Relaxed structures from a DFT study of H on N's site at the threading edge (a-type) dislocation in AlN (P63mc)

They can include metastable forms and reference structures, such as a clean host or a free molecule. Learned potentials proposed many of the starting structures, and made any amorphous part.

The defect in the dipole's cell (Al340HN339, charge -2), relaxed in r2SCAN:
680
Lattice="26.4386 0 -0.0002 1.6211 26.9622 -0.0001 0 0 9.9566" pbc="T T T"
Al 24.286 21.607 0.014
N 8.993 9.051 1.825
N 21.009 19.085 1.834
N 19.971 21.929 1.838
N 22.175 0.114 1.901
N 18.901 0.154 1.899
N 25.495 0.249 1.902
N 2.383 0.431 1.899
N 15.567 0.368 1.895
N 5.694 0.605 1.899
N 12.251 0.577 1.897
N 8.972 0.675 1.9
N 20.562 2.796 1.897
N 23.792 2.809 1.899
N 0.633 2.929 1.901
N 17.319 2.883 1.898
N 3.952 3.105 1.901
N 14.012 3.076 1.899
N 7.31 3.311 1.903
N 10.657 3.302 1.902
N 19.009 5.505 1.896
N 22.181 5.465 1.895
N 25.365 5.508 1.897
N 2.156 5.638 1.902
N 15.806 5.627 1.901
N 5.456 5.857 1.91
N 12.519 5.851 1.909
N 8.99 6.245 1.937
N 20.663 8.181 1.886
N 23.722 8.174 1.886
N 17.625 8.278 1.887
N 26.775 8.262 1.887
N 3.34 8.447 1.884
N 14.638 8.456 1.884
N 6.219 8.737 1.861
N 11.766 8.739 1.861
N 22.199 10.882 1.875
N 25.182 10.929 1.876
N 19.225 10.96 1.878
N 1.693 11.101 1.879
N 16.285 11.133 1.881
N 4.598 11.352 1.875
N 13.384 11.366 1.876
N 7.495 11.603 1.862
N 10.49 11.607 1.862
N 20.74 13.633 1.866
N 23.68 13.593 1.858
N 17.82 13.814 1.875
N 26.602 13.756 1.868
N 3.07 14.002 1.876
N 14.911 14.031 1.878
N 5.998 14.215 1.873
N 11.985 14.226 1.874
N 8.992 14.291 1.873
N 22.235 16.291 1.852
N 25.096 16.401 1.855
N 19.345 16.475 1.857
N 1.547 16.659 1.866
N 16.436 16.708 1.874
N 4.489 16.857 1.875
N 13.49 16.881 1.877
N 7.483 16.962 1.878
N 10.497 16.969 1.878
N 26.317 19.279 1.865
N 18.057 19.37 1.863
N 2.895 19.495 1.872
N 15.065 19.536 1.877
N 5.927 19.615 1.881
N 12.037 19.637 1.882
N 8.983 19.665 1.883
N 24.325 21.797 1.877
N 27.521 22.046 1.877
N 16.808 22.141 1.877
N 4.25 22.215 1.887
N 7.402 22.311 1.888
N 10.542 22.331 1.888
N 13.675 22.271 1.885
N 22.121 24.343 1.902
N 25.568 24.521 1.904
N 18.711 24.627 1.886
N 2.462 24.728 1.894
N 15.415 24.839 1.889
N 5.735 24.891 1.894
N 8.966 24.978 1.894
N 12.181 24.961 1.893
H 23.648 18.772 1.975
Al 19.43 18.262 2.448
Al 22.176 1.917 2.476
Al 18.933 1.962 2.474
Al 25.452 2.033 2.48
Al 2.323 2.212 2.481
Al 15.632 2.159 2.475
Al 5.657 2.4 2.48
Al 12.301 2.375 2.477
Al 8.98 2.484 2.478
Al 20.587 4.591 2.479
Al 23.779 4.604 2.48
Al 0.565 4.714 2.483
Al 17.386 4.68 2.479
Al 3.841 4.885 2.486
Al 14.125 4.863 2.483
Al 7.203 5.094 2.505
Al 10.767 5.088 2.503
Al 19.114 7.301 2.483
Al 22.19 7.26 2.482
Al 25.276 7.303 2.483
Al 1.907 7.426 2.487
Al 16.064 7.421 2.485
Al 4.909 7.618 2.49
Al 13.072 7.614 2.488
Al 7.737 7.922 2.496
Al 10.247 7.922 2.495
Al 20.692 9.975 2.48
Al 23.704 9.967 2.479
Al 17.704 10.077 2.481
Al 26.706 10.058 2.481
Al 3.226 10.245 2.482
Al 14.757 10.258 2.481
Al 6.128 10.511 2.479
Al 11.856 10.514 2.479
Al 8.992 10.748 2.478
Al 22.203 12.666 2.473
Al 25.183 12.716 2.474
Al 19.235 12.752 2.475
Al 1.683 12.9 2.476
Al 16.304 12.935 2.477
Al 4.593 13.143 2.478
Al 13.391 13.156 2.479
Al 7.51 13.354 2.482
Al 10.474 13.358 2.482
Al 20.741 15.41 2.463
Al 23.697 15.357 2.461
Al 26.614 15.548 2.462
Al 17.829 15.613 2.472
Al 3.068 15.802 2.475
Al 14.915 15.829 2.476
Al 6.006 15.992 2.48
Al 11.972 16.002 2.48
Al 8.989 16.062 2.481
Al 22.302 18.001 2.528
Al 25.07 18.134 2.539
Al 1.457 18.465 2.458
Al 16.512 18.508 2.468
Al 4.434 18.646 2.475
Al 7.462 18.745 2.479
Al 13.526 18.668 2.476
Al 10.502 18.752 2.479
Al 21.233 20.773 2.537
Al 25.947 21.075 2.46
Al 18.308 21.154 2.461
Al 2.694 21.276 2.471
Al 15.206 21.324 2.469
Al 5.841 21.4 2.474
Al 12.093 21.425 2.474
Al 8.972 21.451 2.476
Al 23.943 23.485 2.472
Al 20.342 23.689 2.453
Al 27.28 23.807 2.469
Al 17.011 23.919 2.463
Al 4.127 23.993 2.472
Al 7.363 24.098 2.474
Al 10.566 24.12 2.474
Al 13.77 24.059 2.47
Al 22.164 26.178 2.469
Al 25.484 26.294 2.478
Al 18.813 26.413 2.467
Al 2.374 26.502 2.477
Al 15.491 26.628 2.47
Al 5.687 26.677 2.476
Al 8.963 26.773 2.475
Al 12.213 26.757 2.473
N 7.706 7.834 4.348
N 10.279 7.833 4.348
N 8.993 10.717 4.334
N 23.698 15.33 4.332
N 20.725 15.383 4.34
N 26.638 15.51 4.344
N 19.359 18.207 4.319
N 1.506 18.428 4.342
N 21.162 20.759 4.308
N 26.121 21.068 4.338
N 22.178 1.95 4.389
N 18.926 1.992 4.387
N 25.456 2.067 4.389
N 2.329 2.25 4.39
N 15.625 2.191 4.386
N 5.665 2.432 4.394
N 12.294 2.405 4.391
N 8.981 2.509 4.393
N 20.587 4.608 4.384
N 23.78 4.623 4.385
N 0.565 4.736 4.386
N 17.386 4.697 4.385
N 3.84 4.911 4.391
N 14.126 4.885 4.39
N 7.224 5.13 4.398
N 10.751 5.122 4.397
N 19.117 7.298 4.375
N 22.19 7.26 4.376
N 25.273 7.303 4.375
N 1.895 7.419 4.374
N 16.076 7.411 4.374
N 4.88 7.594 4.368
N 13.102 7.589 4.367
N 20.688 9.961 4.368
N 23.706 9.955 4.368
N 26.713 10.041 4.368
N 17.697 10.058 4.37
N 3.235 10.222 4.369
N 14.749 10.234 4.37
N 6.134 10.481 4.359
N 11.852 10.485 4.359
N 22.199 12.645 4.358
N 19.219 12.727 4.361
N 25.194 12.692 4.359
N 1.705 12.869 4.363
N 16.283 12.905 4.367
N 4.613 13.115 4.365
N 13.375 13.13 4.366
N 7.521 13.331 4.356
N 10.466 13.335 4.357
N 17.8 15.574 4.359
N 3.093 15.77 4.364
N 14.894 15.803 4.366
N 6.023 15.971 4.364
N 8.992 16.046 4.364
N 11.961 15.983 4.365
N 22.288 18.021 4.369
N 25.068 18.127 4.386
N 16.477 18.483 4.36
N 4.462 18.628 4.366
N 7.473 18.735 4.37
N 10.5 18.743 4.37
N 13.51 18.654 4.368
N 18.256 21.152 4.363
N 2.743 21.276 4.375
N 15.188 21.323 4.373
N 5.859 21.404 4.377
N 12.089 21.426 4.376
N 8.978 21.455 4.377
N 23.896 23.565 4.389
N 20.319 23.718 4.373
N 17.001 23.942 4.378
N 27.298 23.86 4.386
N 4.141 24.022 4.384
N 7.371 24.117 4.383
N 10.569 24.135 4.382
N 13.766 24.076 4.38
N 22.155 26.222 4.392
N 25.484 26.336 4.391
N 2.386 26.549 4.388
N 18.802 26.454 4.381
N 5.697 26.71 4.388
N 15.483 26.659 4.384
N 8.968 26.797 4.387
N 12.211 26.78 4.386
Al 5.439 5.864 4.946
Al 12.534 5.855 4.943
Al 8.986 6.298 4.864
Al 8.993 8.992 4.947
Al 22.236 16.273 4.95
Al 20.891 19.076 4.912
Al 26.385 19.312 4.939
Al 18.036 19.353 4.948
Al 19.955 21.926 4.93
Al 22.184 0.121 4.961
Al 18.911 0.167 4.957
Al 25.484 0.257 4.966
Al 15.573 0.39 4.96
Al 2.376 0.454 4.967
Al 5.691 0.624 4.965
Al 12.253 0.596 4.961
Al 8.972 0.691 4.963
Al 20.566 2.803 4.963
Al 23.794 2.82 4.965
Al 0.628 2.945 4.966
Al 17.324 2.897 4.961
Al 3.946 3.127 4.965
Al 14.016 3.096 4.961
Al 7.308 3.333 4.958
Al 10.658 3.324 4.956
Al 19.016 5.508 4.964
Al 22.183 5.469 4.965
Al 25.361 5.516 4.965
Al 2.143 5.647 4.962
Al 15.82 5.632 4.959
Al 20.665 8.176 4.967
Al 23.722 8.172 4.967
Al 17.631 8.268 4.968
Al 26.771 8.258 4.968
Al 3.333 8.434 4.97
Al 14.646 8.439 4.969
Al 6.222 8.703 4.961
Al 11.762 8.703 4.96
Al 19.22 10.947 4.967
Al 22.2 10.874 4.967
Al 25.188 10.921 4.967
Al 1.702 11.086 4.968
Al 16.277 11.113 4.968
Al 4.608 11.332 4.967
Al 13.373 11.343 4.967
Al 7.505 11.576 4.966
Al 10.478 11.579 4.966
Al 20.733 13.621 4.962
Al 23.686 13.587 4.965
Al 26.619 13.743 4.962
Al 17.807 13.79 4.964
Al 3.084 13.985 4.964
Al 14.897 14.01 4.966
Al 6.009 14.198 4.967
Al 11.971 14.207 4.968
Al 8.99 14.277 4.967
Al 25.11 16.372 4.951
Al 19.329 16.45 4.955
Al 1.553 16.65 4.957
Al 16.425 16.688 4.96
Al 4.495 16.845 4.966
Al 13.48 16.865 4.967
Al 7.483 16.954 4.969
Al 10.491 16.96 4.969
Al 2.899 19.488 4.963
Al 15.057 19.527 4.963
Al 5.926 19.613 4.969
Al 12.033 19.632 4.968
Al 8.98 19.663 4.969
Al 24.315 21.642 5.011
Al 16.802 22.146 4.958
Al 27.526 22.066 4.969
Al 4.245 22.224 4.968
Al 7.398 22.319 4.968
Al 10.541 22.336 4.967
Al 13.675 22.277 4.965
Al 22.173 24.346 4.953
Al 25.529 24.496 4.977
Al 18.73 24.65 4.954
Al 2.445 24.75 4.968
Al 5.726 24.908 4.967
Al 15.423 24.857 4.96
Al 8.964 24.991 4.966
Al 12.182 24.974 4.964
Al 23.622 19.207 5.119
N 6.22 8.737 6.839
N 11.765 8.739 6.839
N 8.993 9.05 6.803
N 7.495 11.602 6.84
N 10.49 11.606 6.84
N 20.726 13.612 6.843
N 23.68 13.585 6.842
N 26.612 13.743 6.847
N 22.203 16.21 6.803
N 25.117 16.335 6.811
N 19.321 16.455 6.843
N 20.84 19.03 6.765
N 26.424 19.296 6.811
N 18.005 19.365 6.844
N 19.943 21.929 6.823
N 24.466 21.905 6.843
N 22.175 0.121 6.88
N 18.901 0.156 6.877
N 25.502 0.262 6.88
N 2.385 0.435 6.877
N 15.567 0.368 6.873
N 5.695 0.606 6.878
N 12.251 0.577 6.876
N 8.972 0.676 6.878
N 20.561 2.797 6.875
N 23.793 2.812 6.878
N 0.636 2.933 6.878
N 17.319 2.883 6.876
N 3.953 3.106 6.879
N 14.012 3.076 6.878
N 7.311 3.311 6.882
N 10.657 3.302 6.881
N 19.008 5.504 6.874
N 22.181 5.465 6.873
N 25.366 5.508 6.875
N 2.157 5.639 6.88
N 15.806 5.626 6.879
N 5.457 5.857 6.888
N 12.519 5.851 6.887
N 8.99 6.245 6.916
N 20.662 8.179 6.864
N 23.722 8.173 6.864
N 17.624 8.275 6.865
N 26.775 8.261 6.865
N 3.342 8.446 6.862
N 14.637 8.455 6.863
N 22.198 10.877 6.853
N 25.183 10.925 6.854
N 19.221 10.952 6.856
N 1.696 11.096 6.857
N 16.282 11.129 6.859
N 4.599 11.351 6.853
N 13.383 11.364 6.854
N 17.812 13.803 6.852
N 3.074 13.998 6.854
N 14.907 14.029 6.856
N 6 14.213 6.851
N 11.983 14.226 6.852
N 8.992 14.29 6.851
N 1.555 16.655 6.85
N 16.424 16.704 6.852
N 4.496 16.855 6.853
N 13.484 16.88 6.855
N 7.485 16.961 6.856
N 10.495 16.969 6.856
N 2.926 19.492 6.851
N 15.044 19.538 6.853
N 5.938 19.616 6.858
N 12.03 19.638 6.859
N 8.985 19.666 6.861
N 16.796 22.143 6.856
N 27.556 22.058 6.86
N 4.262 22.218 6.864
N 7.405 22.313 6.866
N 10.542 22.332 6.866
N 13.671 22.273 6.863
N 22.126 24.346 6.882
N 18.712 24.627 6.867
N 25.587 24.564 6.885
N 2.468 24.736 6.873
N 15.414 24.84 6.868
N 5.737 24.893 6.872
N 8.967 24.979 6.872
N 12.18 24.962 6.871
N 23.589 18.973 7.033
Al 23.693 15.357 7.447
Al 22.182 17.941 7.398
Al 25.131 18.108 7.382
Al 16.478 18.505 7.449
Al 21.172 20.693 7.447
Al 18.288 21.148 7.44
Al 25.993 21.073 7.438
Al 2.713 21.275 7.448
Al 15.199 21.324 7.447
Al 20.347 23.681 7.433
Al 27.282 23.814 7.444
Al 17.011 23.919 7.441
Al 4.129 23.995 7.45
Al 13.769 24.061 7.448
Al 22.164 26.18 7.445
Al 18.814 26.412 7.446
Al 15.49 26.628 7.448
Al 22.175 1.922 7.455
Al 18.932 1.963 7.452
Al 25.456 2.041 7.459
Al 2.324 2.215 7.459
Al 15.632 2.159 7.454
Al 5.657 2.401 7.458
Al 12.301 2.376 7.455
Al 8.98 2.484 7.457
Al 20.587 4.593 7.457
Al 23.779 4.605 7.459
Al 0.567 4.717 7.461
Al 17.386 4.68 7.458
Al 3.842 4.886 7.464
Al 14.125 4.862 7.461
Al 7.204 5.094 7.484
Al 10.767 5.088 7.481
Al 19.113 7.3 7.461
Al 22.19 7.26 7.46
Al 25.276 7.302 7.462
Al 1.907 7.426 7.465
Al 16.063 7.419 7.464
Al 4.91 7.617 7.468
Al 13.071 7.613 7.467
Al 7.737 7.922 7.474
Al 10.247 7.921 7.474
Al 20.691 9.972 7.458
Al 23.705 9.966 7.458
Al 17.701 10.073 7.46
Al 26.708 10.056 7.46
Al 3.228 10.242 7.46
Al 14.754 10.255 7.46
Al 6.129 10.51 7.457
Al 11.856 10.514 7.457
Al 8.992 10.747 7.456
Al 19.226 12.74 7.455
Al 22.2 12.661 7.451
Al 25.186 12.713 7.452
Al 1.69 12.892 7.456
Al 16.297 12.929 7.456
Al 4.596 13.141 7.457
Al 13.388 13.155 7.457
Al 7.511 13.353 7.46
Al 10.473 13.357 7.46
Al 20.718 15.381 7.452
Al 26.625 15.532 7.453
Al 17.81 15.598 7.451
Al 3.076 15.799 7.452
Al 14.906 15.826 7.455
Al 6.01 15.989 7.459
Al 11.969 16.001 7.459
Al 8.989 16.061 7.46
Al 19.353 18.239 7.457
Al 1.492 18.467 7.456
Al 4.452 18.644 7.455
Al 7.467 18.744 7.457
Al 13.514 18.668 7.455
Al 10.5 18.752 7.457
Al 5.847 21.401 7.453
Al 12.09 21.425 7.452
Al 8.974 21.452 7.454
Al 23.979 23.517 7.465
Al 7.364 24.099 7.452
Al 10.566 24.121 7.452
Al 25.492 26.319 7.459
Al 2.376 26.508 7.455
Al 5.688 26.678 7.454
Al 8.963 26.773 7.453
Al 12.213 26.758 7.451
Al 23.605 19.319 9.057
N 21.186 20.742 9.225
N 4.88 7.594 9.346
N 13.102 7.589 9.346
N 7.706 7.834 9.326
N 10.279 7.833 9.326
N 20.688 9.961 9.347
N 23.706 9.955 9.346
N 26.713 10.042 9.347
N 17.697 10.058 9.349
N 3.234 10.222 9.348
N 14.75 10.234 9.349
N 6.134 10.481 9.337
N 11.852 10.485 9.338
N 8.993 10.717 9.313
N 22.199 12.646 9.336
N 19.22 12.727 9.342
N 25.193 12.693 9.337
N 1.703 12.871 9.344
N 16.284 12.906 9.346
N 4.612 13.115 9.344
N 13.375 13.131 9.345
N 7.52 13.331 9.335
N 10.466 13.335 9.335
N 23.698 15.342 9.326
N 20.731 15.382 9.334
N 26.627 15.516 9.339
N 17.802 15.575 9.339
N 3.092 15.77 9.341
N 14.895 15.803 9.345
N 6.023 15.971 9.343
N 8.992 16.046 9.343
N 11.961 15.983 9.344
N 22.246 17.995 9.263
N 25.097 18.121 9.252
N 19.375 18.221 9.342
N 1.499 18.434 9.349
N 16.48 18.485 9.342
N 4.461 18.629 9.348
N 7.473 18.735 9.35
N 10.5 18.743 9.35
N 13.512 18.654 9.348
N 26.113 21.052 9.34
N 18.267 21.153 9.342
N 18.926 1.992 9.366
N 22.178 1.95 9.368
N 25.457 2.068 9.368
N 2.329 2.249 9.368
N 15.625 2.19 9.365
N 5.665 2.432 9.372
N 12.295 2.405 9.37
N 8.981 2.509 9.371
N 20.587 4.608 9.362
N 23.78 4.623 9.363
N 0.565 4.736 9.365
N 17.386 4.697 9.364
N 3.84 4.911 9.37
N 14.127 4.885 9.368
N 7.224 5.13 9.377
N 10.751 5.122 9.376
N 19.117 7.298 9.354
N 22.19 7.26 9.354
N 25.273 7.303 9.354
N 1.895 7.42 9.353
N 16.076 7.411 9.353
N 2.745 21.277 9.353
N 15.192 21.323 9.352
N 5.859 21.405 9.356
N 12.09 21.426 9.355
N 8.978 21.455 9.356
N 23.898 23.561 9.386
N 20.327 23.713 9.351
N 17.003 23.942 9.356
N 27.297 23.856 9.364
N 4.141 24.022 9.362
N 7.371 24.117 9.362
N 10.569 24.135 9.36
N 13.767 24.075 9.359
N 22.156 26.223 9.37
N 25.485 26.339 9.376
N 2.385 26.548 9.367
N 18.804 26.451 9.36
N 5.697 26.71 9.367
N 15.483 26.659 9.362
N 8.968 26.797 9.366
N 12.211 26.78 9.364
Al 8.986 6.298 9.843
Al 22.183 0.122 9.939
Al 18.911 0.167 9.935
Al 25.485 0.258 9.946
Al 15.574 0.388 9.938
Al 2.375 0.453 9.945
Al 5.691 0.624 9.943
Al 12.254 0.595 9.94
Al 8.972 0.691 9.941
Al 20.566 2.803 9.942
Al 23.794 2.821 9.943
Al 0.628 2.945 9.945
Al 17.324 2.897 9.939
Al 3.946 3.127 9.943
Al 14.016 3.095 9.939
Al 7.308 3.333 9.936
Al 10.658 3.324 9.934
Al 19.016 5.508 9.942
Al 22.183 5.469 9.943
Al 25.361 5.516 9.943
Al 2.143 5.647 9.94
Al 15.82 5.632 9.938
Al 5.439 5.864 9.924
Al 12.535 5.855 9.922
Al 20.666 8.177 9.946
Al 23.722 8.172 9.946
Al 17.631 8.268 9.947
Al 26.771 8.258 9.947
Al 3.332 8.435 9.948
Al 14.646 8.439 9.947
Al 6.222 8.703 9.94
Al 11.762 8.703 9.939
Al 8.992 8.992 9.926
Al 19.221 10.947 9.946
Al 22.2 10.876 9.945
Al 25.187 10.923 9.945
Al 1.701 11.088 9.946
Al 16.277 11.113 9.947
Al 4.608 11.332 9.946
Al 13.373 11.343 9.946
Al 7.505 11.576 9.945
Al 10.478 11.579 9.945
Al 20.736 13.622 9.942
Al 23.686 13.594 9.936
Al 26.614 13.748 9.94
Al 17.808 13.792 9.943
Al 3.083 13.986 9.943
Al 14.897 14.01 9.945
Al 6.009 14.198 9.946
Al 11.972 14.207 9.947
Al 8.99 14.277 9.946
Al 22.24 16.306 9.927
Al 25.098 16.422 9.919
Al 19.334 16.453 9.933
Al 1.552 16.65 9.934
Al 16.427 16.689 9.94
Al 4.493 16.845 9.945
Al 13.481 16.865 9.946
Al 7.483 16.954 9.948
Al 10.492 16.96 9.948
Al 20.957 19.081 9.914
Al 26.333 19.286 9.931
Al 18.044 19.36 9.928
Al 2.895 19.492 9.942
Al 15.06 19.527 9.944
Al 5.925 19.614 9.948
Al 12.034 19.633 9.948
Al 8.981 19.663 9.948
Al 19.987 21.91 9.888
Al 16.81 22.146 9.936
Al 27.523 22.059 9.942
Al 4.244 22.225 9.946
Al 7.398 22.319 9.947
Al 10.542 22.336 9.946
Al 13.678 22.276 9.943
Al 22.171 24.348 9.928
Al 25.53 24.494 9.949
Al 18.733 24.644 9.929
Al 2.443 24.747 9.944
Al 5.726 24.908 9.945
Al 15.424 24.856 9.938
Al 8.964 24.991 9.944
Al 12.183 24.974 9.942
